Computed values

We ran HSE06 ΔSCF on r²SCAN+rVV10 geometries on a C atom (in C2H6Ga; bonded to 3 H and Ga; one of 2 alike) of the adsorbed product of the step Si-H* + GaMe3 → Si-GaMe2* + CH4 on Si(100)-(2×1), with one H on each dimer atom (coverage 0.85 per nm²) (remark: not checked against measurements; the product may have lower forms) and found that its C 1s CLS (ref.: C bonded to 3 H and Ga in GaMe3 gas) is -1.01 eV. We ran r²SCAN-D4//ωB97X-D3(BJ) on the gas-phase dissociative electron attachment e⁻ + PMe2(NEt2) → PMe(NEt2) + CH3⁻ (remark: not checked against measurements) and found that its thermochemical threshold E_th(0 K) is 2.76 eV.